Ba2RhAu [P21/m] was studied in r2SCAN, where its interband ε2 (3 eV) equals 11 and its interband ε2 (5 eV) equals 3.8.